First-principles data

rev-vdW-DF2 run on bond cleavage in CHCHCCH* yielding CHCCH* and CH* on a hexagonal MoSi2(10-11) surface terminated by Si atoms (remark: this method missed its lab check) finished: forward activation barrier from the adsorbed reactant = 1.56 eV
binary-encounter-Bethe (BEB) theory on Hartree-Fock orbitals with an ωB97M-V threshold run on gaseous Zr(OiPr)3, name: triisopropoxozirconium (remark: not checked against measurements; Hartree-Fock's electronic state may differ from DFT's) finished: electron-impact total ionization cross section (TICS) at 8 eV = 0.559 Å², electron-impact total ionization cross section (TICS) at 10 eV = 1.01 Å², electron-impact total ionization cross section (TICS) at 12 eV = 1.55 Å², electron-impact total ionization cross section (TICS) at 15 eV = 3.87 Å², electron-impact total ionization cross section (TICS) at 20 eV = 10.5 Å², electron-impact total ionization cross section (TICS) at 30 eV = 20.8 Å²
HSE06 on r2SCAN geometries run on low-density amorphous structure of InGaZnO4 at 4.75 grams per cubic centimetre, Zn atom (bonded to 4 O at 1.92 to 2.01 Å), defect-free, melt-quenched sample 1 (remark: such values missed their lab check; a learned potential made the glass) finished: ⁶⁷Zn NQCC (C_Q) = 19.1 MHz
r2SCAN+rVV10 run on one Mn atom on free-standing monolayer 1H-WSe2 with O in place of one Se of the upper face, where it lands from above, in a periodic sheet of 81 atoms finished: energy of the highest occupied state referenced to the atom-side vacuum level = -3.92 eV, lowest unoccupied molecular orbital (LUMO) energy with respect to the vacuum on the atom's side of the sheet = -3.70 eV
r2SCAN+rVV10 run on MgAl2O4 glass, reaction Mg-O + H2O → Mg-OH + H-O of one molecule with one Mg-O bond, at one 2.14 Å bond picked for a low product, with the attacked Mg bonded to 5 O, and the leaving O to 2 Al and 2 Mg at angles of 106°, 116° and 130° to the bond (remark: barely checked against measurements; a learned potential made the glass; other bonds change too; probably about 0.2 eV too low, to judge by coupled cluster on molecules; the search is unsure in glasses with a metal; includes a lasting rearrangement of the glass) finished: barrier height ΔE‡ relative to the infinitely separated molecule and glass = 0.03 eV
r2SCAN+rVV10 run on amorphous SiO2 with 4.1 OH per nm², reaction O-[C5H13O2Si]* + MoF6 → O-MoF5* + [C5H13O2Si]F at a full inhibitor layer of trimethoxy(propyl)silane (bound by Si(nPr)(OMe)3 + H* → SiC5H13O2* + CH4O; 2.8 per nm²), 1.45 nm² cell (remark: an unconfirmed saddle; one patch of a glass that a learned potential made; the slab has a lower form) finished: TS bond length of the reacting Si–F pair = 1.87 Å, TS bond length of the reacting Mo–O pair = 2.07 Å, TS bond length of the reacting Si–O pair = 1.95 Å, TS bond length of the reacting Mo–F pair = 2.03 Å
scalar-relativistic r2SCAN run on isolated neutral N–P diatomic system, lowest electronic state found, positive when P carries the partial positive charge finished: permanent dipole moment (PDM) at R = 0.35 Å = -3.47 D, permanent dipole moment (PDM) at R = 0.4 Å = -3.54 D, permanent dipole moment (PDM) at R = 0.45 Å = -3.51 D, permanent dipole moment (PDM) at R = 0.5 Å = -3.43 D, permanent dipole moment (PDM) at R = 0.6 Å = -3.23 D, permanent dipole moment (PDM) at R = 0.7 Å = -2.94 D
r2SCAN-D4/SMD//B3LYP-D4 run on aqueous-phase H3PO4 attack cleaving the B–O linkage of a B(OH)2-OSi(OH)3 cluster representing borosilicate glass, explicit solvation by 3 further H2O, 1 mol dm⁻³ etchant, by an associative mechanism (remark: this method missed its lab check; the change with temperature is unreliable) finished: log10 of the reaction rate per bond in 1/s from the Eyring equation at 80 °C with 1 M etchant = 5.0, log10 of the reaction rate per bond in 1/s from the Eyring equation at 160 °C with 1 M etchant = 4.5
r²SCAN run on CoSi2 in Fm-3m, Pt on Si's site finished: defect relaxation volume (192-site supercell) = 5.8 Å3, d_min(defect–Co) = 2.37 Å, Q_Bader(Pt), defect atom = -0.69 e
RPBE//rev-vdW-DF2 run on Cl abstraction from SiCl3N(C(CH3)(NCH3))(CH3)* by the Si-terminated RhSi(011) surface (MnP-type, b < a < c) to give SiCl2N(C(CH3)(NCH3))(CH3)* and Cl* (remark: the saddle is mainly another motion than the bond's breaking) finished: E_a,app (from the gas-phase reactant) = 0.93 eV
PBE0-D3(BJ)//ωB97X-D3(BJ) run on gas-phase dissociation SbEt3 → SbEt2 + C2H5 (remark: not checked against measurements) finished: BDE at 0 K = 2.29 eV
PBEsol ΔSCF on r2SCAN+rVV10 geometries run on clean Ru(0001) surface, Ni atom (in C3NiO3; bonded to 3 C, and to 3 Ru of the surface) of the adsorbed product of the step Ni(CO)4 → Ni(CO)3* + CO*, at a coverage of 0.99/nm² (remark: its lab check passed, but had no case like this; its calibration, in a metal, may not carry over; the product may have lower forms; less sure for a transition metal in a compound) finished: Ni 2p3/2 binding energy (referenced to the Fermi level, calibrated to one measured line) = 852.66 eV
HSE06 run on O on N's site in a stack of monoclinic HfO2(010) between TiN(001) electrodes with 3.7 more O per nm², electrode surface layer at interface 1, local coordination 5×Ti, areal concentration 9.4×10¹³ cm⁻² (remark: one site in one model; not checked against measurements) finished: E^f at E_F of the metal electrode, vs. O2 and N2 molecules = -2.23 eV
PBEsol run on β-Si3N4(0001) with 6.0 NH2 and 6.0 NH per nm², band of the Si-N stretch of NH bonded to Hf and Si (2 modes per cell) at the reacting site after the step N-H* + Hf(NEtMe)4 → N-Hf(NEtMe)3* + HNEtMe, 1.5 nm² cell (remark: the product may have lower forms) finished: avg. bond length (stretching bonds) = 1.715 Å
transition-state theory on r2SCAN+rVV10 run on clean Cu(111) surface, (cyclopentadienyl)tris(dimethylamido)hafnium adsorbed on a full inhibitor layer of 1,2,4-triazole (bound by triazole → C2H2N3* + ½ H2; 5.4 per nm²), at a gas pressure of 10 Pa, in a 1.48 nm² simulation cell (remark: not checked against measurements; with estimated vibrations) finished: log10 of the equilibrium fractional coverage by the intact molecule at 250 °C, ignoring reactions = -2.2
PBE0-D3(BJ)//ωB97X-D3(BJ) run on the gas-phase dissociative ionization e⁻ + In(O)H → InO + H⁺ + 2 e⁻ (remark: not checked against measurements) finished: 0 K thermochemical limit for the reaction = 15.95 eV
B2GP-PLYP-D3(BJ)//ωB97X-D3(BJ) run on gaseous TiOBr⁻, triplet, anion of: bromooxotitanium (remark: the singlet is spin-contaminated, so the true gap is probably about twice this) finished: electronic energy of the singlet state with respect to the triplet state = 0.17 eV
RPBE//rev-vdW-DF2 run on loss of one N(CH3)2 ligand from Al(N(CH3)2)2(acac)* to form Al(N(CH3)2)(acac)* and N(CH3)2* on the Al/Rh termination of RhAl(110), acac: acetylacetonate (remark: the top lies below the separated reactants or products) finished: E_a,app (from the gas-phase reactant) = 0.06 eV
r²SCAN run on amorphous In-Ga-Zn oxide (In:Ga:Zn = 4:2:3), 24 Zn atoms, defect-free, quenched sample 6 (remark: not checked against measurements; a learned potential made the glass) finished: standard deviation of per-atom Zn 1s binding-energy shifts in the initial-state approximation = 0.27 eV, most negative deviation of the initial-state zinc 1s binding energy from its mean = -0.74 eV, maximum initial-state Zn 1s binding-energy shift relative to the mean over these atoms = 0.52 eV
PBEsol run on otherwise H-passivated (110) surface of Ge, band of the bend of SiH bonded to two Cl and Ge (the higher in wavenumber of 2 such; one mode per cell) at the reacting site after the step SiH2Cl2(g) → SiHCl2* + H* (at two bonded surface atoms (bare Ge and bare Ge)), 1.4 nm² supercell (remark: not checked against measurements; the product may have lower forms) finished: infrared band strength per cell for out-of-plane polarisation = 0.0 km/mol
r²SCAN run on monoclinic HfO2 in P2_1/c, O-site Se (SeO), O site type: 3 × Hf at mean 2.08 Å, spin polarization 0 μB at q = +2 and 1 μB at q = +1 (remark: it has rearranged away from the named sites; one charge is never the lowest (negative U); the host also self-traps holes; such barriers missed their lab check, and real ones can be far lower) finished: E_b,p (classical, CC diagram, q = +1 before capture) = 0.00 eV, activation barrier for capture of a hole at charge +1, Marcus model = 0.00 eV
rev-vdW-DF2 run on cluster of 6 Ru atoms on a MoSe2 monolayer, adsorption only, no surface reaction (remark: the same calculation in r2SCAN+rVV10 missed its lab check; its magnetic state differs between methods) finished: energy of the heaped or upright form less the flat-lying form = -1.61 eV
scalar-relativistic r2SCAN run on isolated neutral H–I diatomic system, lowest electronic state found, positive when I carries the partial positive charge finished: permanent dipole moment (PDM) at R = 0.25 Å = -0.06 D, permanent dipole moment (PDM) at R = 0.3 Å = -0.07 D, permanent dipole moment (PDM) at R = 0.35 Å = -0.09 D, permanent dipole moment (PDM) at R = 0.4 Å = -0.14 D, permanent dipole moment (PDM) at R = 0.45 Å = -0.22 D, permanent dipole moment (PDM) at R = 0.5 Å = -0.33 D
r2SCAN-D4//ωB97X-D3(BJ) run on gas-phase ion-pair formation e⁻ + MoO2Et → MoO2⁻ + C2H5⁺ + e⁻ (remark: not checked against measurements) finished: 0 K thermochemical limit for the reaction = 9.32 eV